First-principles data

O vacancy near the interface of SiO2 on the polar faces of GaN, 3.0 Å into the amorphous SiO2 from interface 1, the Ga face, (0001), of GaN against SiO2, total charge 0, reaction: among the atoms of Si-Si + a free H atom, a step that breaks Ga-O and forms Si-H
functional: LC-ωPBE
remark: one path at one site in one model; the start was held apart, and is no minimum; not checked against measurements
E_init relative to the isolated neutral site and a free H atom: -0.94 eV